Simulation summary

[PBEsol] Ni₃Zn₃Ga (R3̄m, no. 166): formation energy per atom = -0.26 eV/atom